crystal, symmetry, system, measured, functional, remark, calculated band gap [eV]
In5AlN3P3, P3m1, sheared by +1.8% between the [0001] and [1-100] axes, -, HSE, -, 0.00
LiSr2LaSe4, P2/m, -, -, HISS, -, 2.55
Rb2LuGaBr6, R-3, -, -, DD-r2SCANH, -, 5.45
SnGeO2, P4/nmm, +2% uniaxial strain along [100], -, r2SCAN+rVV10, -, 0.86
Zn2InN, P63/mmc, constrained to the Mg2InN lattice, -, GGA-PBEsol, -, 0.00
gahnite (ZnAl2O4), -, -, -, DD-PBE0, -, 7.13
Sr2CoZnO2Se2, P3m1, [11-20] axis strained uniaxially by -1%, -, BLYP, not the ground state, 0.23
CV2, P-3m1, [0001] axis strained uniaxially by +2%, "unstrained VC0.5 (alloy, orthorhombic, Pbcn): band gap = 0 eV (a metal, no gap)", SCAN, -, 0.00
BeCd3Te3Se, R3m, -, -, HSE, -, 1.86
RuCoNiAl3, P4mm, "biaxial ε_∥ = +2%, (001) plane", -, HSE, -, 0.00
BeSnPAs, I212121, -, -, r²SCAN, -, 1.00
In2TeMoO8, Cmmm, -, -, HISS, doubtful, 2.63
Mg3Te2S, Cc, -1.5% biaxial strain in the (001) plane, -, M05-2X, -, 5.32
monoclinic BaBiO3, C2/m, -, -, GGA-PBEsol, doubtful: the gap is so narrow that the bands may be crossed or inverted, 0.02
Nb4Pt, C2/m, -, -, HSE, -, 0.00
Ga2AlBP4, Amm2, -, -, SCAN, -, 1.26
NbRuSb half-Heusler, -, -, -, HSEsol, -, 1.00
Ti2Pd2GeSi, R3m, -, -, GGA-PBEsol, -, 0.75
MoN2, P-6m2, "biaxial ε_∥ = -3%, (0001) plane", -, B1WC, -, 1.77
NaLiTa2S4, P-3m1, -, -, HSE12, -, 1.24
SnSi3, P-3m1, on the lattice of GeSi3, -, vdW-DF3-opt2, -, 0.00
LiAuCl2, I-42d, constrained to the LiAgCl2 lattice, -, r2SCAN+D3(BJ), -, 1.49
Ti4SiCN2, Pmm2, -, -, r²SCAN, -, 0.00
NaCl-type NaBr, -, -, "band gap = 7.5 eV (NaCl structure, approximate value)", HSEsol, -, 5.30
PtAg, R-3m, constrained to the PtPd lattice, -, HISS, -, 0.00
SnHfSiGeO7, P1, -, -, r²SCAN, -, 3.38
MgZn2As2, P-3m1, on the lattice of MgZn2P2, -, evGW0@r2SCAN, -, 0.83
Ta3MoN4, P-6m2, -, -, HISS+SOC, -, 0.00
CdZn3Se3Te, P3m1, [11-20] axis strained uniaxially by +1.5%, -, HSE, -, 0.69
TiMoSi2, Immm, -, -, HSE, -, 0.00
Pt2CuAl4, P4/mmm, -, -, MS2, -, 0.00
MoCu, P4/mmm, constrained to the MoIr lattice, -, SCAN, -, 0.00